First-principles data

SevenNet-0 (machine-learned potential) gives IrIn6Si2O8 (space group Fm-3m) a volume per atom of 15.7 Å^3/atom.
DFT-PBEsol gives yttrium nickelate (space group R-3c) a volume per atom of 10.2 Å^3/atom.
DFT-PBE predicts that tantalum niobium antimonide (TaNb3Sb4) (space group Cm) has a total energy with respect to the Pmm2-ordered phase of -0.150 meV atom⁻¹.
AM05 gives gold copper vanadium selenide (AuCuV2Se4) (space group P-6m2) a density of states within about 0.2 eV of the Fermi energy of 0.508 states/eV per atom.